## Pd₂Si (P6̄2m, no. 189), Ti solute, rich limits set by the pure elements or spontaneous vacancies, ignoring other compounds
r²SCAN results
remark: this method missed its lab check
Pd-rich equilibrium activation enthalpy of diffusion via V_Pd, with its most stable site as the zero of energy: 4.45 eV
activation energy for Pd-vacancy-mediated diffusion at equilibrium under Si-rich conditions, referenced to the most stable site: 1.79 eV